Calculated properties

Task: estimate the r²SCAN+rVV10 result for antipolar o-HfO₂ (Pbca) (clamped to the polar phase's (111) plane at -2% biaxial strain, in its own lowest orientation).
Answer: effective coordination number of hafnium 6.8, mean Hf bond length 2.120 Å, effective coordination number of oxygen 3.4 and mean O bond length 2.118 Å

Task: estimate the r²SCAN+rVV10 result for polar orthorhombic Hf₀.₅Zr₀.₅O₂ (space group Pca2₁) ((111) film at +3% biaxial strain, one quasi-random Hf16Zr16O64 cell).
Answer: effective coordination number of hafnium 6.6, mean Hf bond length 2.143 Å, effective coordination number of zirconium 6.5, mean Zr bond length 2.153 Å, effective coordination number of oxygen 3.3 and mean O bond length 2.149 Å

Task: estimate the r²SCAN+rVV10 result for HfO₂ in the monoclinic P21/c structure with 1.56% O-site vacancies, uncompensated (clamped to the polar phase's (001) plane at -2% biaxial strain, in its own lowest orientation, Hf32O63 cell).
Answer: effective coordination number of hafnium 6.6, mean Hf bond length 2.106 Å, effective coordination number of oxygen 3.4 and mean O bond length 2.106 Å

Task: estimate the r²SCAN+rVV10 result for tetragonal (P42/nmc) HfO₂ with uncompensated O vacancies on 3.12% of the O sites (clamped to the polar phase's (111) plane at +2% biaxial strain, in its own lowest orientation, Hf32O62 cell) (remark: the tetragonal cell is distorted, and is tetragonal only on average).
Answer: effective coordination number of hafnium 6.2, mean Hf bond length 2.127 Å, effective coordination number of oxygen 3.3 and mean O bond length 2.129 Å

Task: estimate the r²SCAN+rVV10 result for perovskite SrHfO3 ((111) film at -2% biaxial strain, space group P21/c) (remark: not checked against measurements).
Answer: Hf effective coordination number 6, max. Hf displacement from ideal site 0.00 Å and max. O displacement from ideal site 0.44 Å